Computed values

Task: estimate the DFT (r2SCAN) result for tetragonal Hf5Au3 (space group P4/mmm, #123).
Answer: nearest neighbours (Hf–Au) 2.93 Å

Q: What does r2SCAN+rVV10 give for triclinic C16H19NO3S (space group P1, #1)?
A: The nearest neighbours (C–H) is 1.08 Å, the nearest neighbours (C–O) is 1.23 Å, the nearest neighbours (C–N) is 1.35 Å, the nearest neighbours (C–C) is 1.38 Å and the nearest neighbours (C–S) is 1.75 Å.

Q: What does DFT (r2SCAN) give for CaPuV2O8 (space group I-4m2)?
A: The nearest neighbours (V–O) is 1.71 Å, the nearest neighbours (Pu–O) is 2.31 Å and the nearest neighbours (Ca–O) is 2.36 Å.

Q: What does r2SCAN+rVV10 give for trigonal CdHfBr6 (space group P-31c, #163)?
A: The nearest neighbours (Hf–Br) is 2.62 Å and the nearest neighbours (Cd–Br) is 2.77 Å.